Formula	Space group	Method	Remark	Calculated minimum direct energy gap [eV]	Calculated band gap in the presence of spin-orbit coupling [eV]	Calculated smallest same-k valence-to-conduction gap with SOC [eV]
PmTl3Se3	P21/m	DFT-HSE06	4f levels left out	1.92	1.35	1.79